Simulation summary

harmonic transition-state theory on r2SCAN+rVV10//rev-vdW-DF2 gives the reaction Al(N(CH3)2)2(Cp)* → Al(N(CH3)2)(Cp)* + N(CH3)2* on Al-terminated θ-CuAl2(001) (remark: the same calculation in rev-vdW-DF2 missed its lab check on barriers) a log10 k$_{f}$(200 °C) in s⁻¹ of 4.5, a log10 k$_{f}$(300 °C) in s⁻¹ of 6.1, a log10 k$_{f}$(400 °C) in s⁻¹ of 7.2, a log10 of the reverse rate constant in s⁻¹ at 300 °C, per site at unit coverages of 4.0 and a log10 γ at 300 °C, γ = reaction probability per gas-surface collision of 0.0.
r2SCAN+rVV10 on rescaled r2SCAN geometries predicts that interstitial S (S$_{i}$) diffusion in Rh [Fm-3m, No. 225] (remark: not checked against measurements; the small cell strains the saddle, raising its energy) has an E$_{m}$ (3D diffusion, without ZPE) of 1.88 eV and an activation energy for three-dimensional migration including r2SCAN zero-point energy of 1.86 eV.